| crystal | space group | case | measured | method | remark | me* [m_0] |
|---|---|---|---|---|---|---|
| AuAsS | Pca2_1 | - | - | r2SCAN+rVV10, without spin-orbit coupling, over all directions | - | 0.40 |
| Rb2AgNbSe4 | Fddd | - | - | r2SCAN, without spin-orbit coupling, over all directions | - | 2.88 |
| ordered ZnSe0.875S0.125 | F-43m | - | - | DFT (r2SCAN) | - | 0.14 |
| ordered In0.875Al0.125As | F-43m | - | - | HSE06 with spin-orbit coupling where it matters, over all directions | - | 0.05 |
| molybdenum oxytrifluoride | P2_1/c | carriers: electrons | - | HSE06 with spin-orbit coupling where it matters, over all directions | without spin-orbit coupling | 8.46 |
| indium arsenide | P4_2/mnm | - | InAs (phase not stated): electron mass 0.023 m_e (78 K, extrapolated to zero magnetic field from 10-60 kG, cyclotron resonance) | HSE06 with spin-orbit coupling where it matters, over all directions | - | 0.04 |
| Ga3PSe3 | Pmn2_1 | - | - | HSE06 with spin-orbit coupling where it matters | - | 0.18 |
| Cs2NaBiCl6 | Fm-3m | - | - | r2SCAN+rVV10, without spin-orbit coupling, over all directions | - | 0.66 |
| Hf2ZrN4 | Cmcm | - | - | DFT (r2SCAN) | - | 0.41 |
| Bi3W2SbO12 | P1 | - | - | r2SCAN, without spin-orbit coupling, over all directions | - | 1.63 |
| chalcopyrite zinc germanium phosphide | I-42d | carriers: electrons | - | HSE06 with spin-orbit coupling where it matters, over all directions | - | 0.38 |
| Li2Ti4O9 | P-3c1 | - | - | DFT (r2SCAN) | - | 3.66 |